Calculated properties

Task: estimate the DFT (r2SCAN) result for PbBiO<sub>2</sub>Cl (space group I4mm).
Answer: magnetic moment per atom 0.00 Bohr magnetons per atom